Calculated properties

* KMnSnI5 (potassium manganese tin iodide) (space group #15): r2SCAN with spin–orbit coupling magnetic anisotropy constant 0.011 MJ/m³, magnetic anisotropy energy 0.023 meV per magnetic atom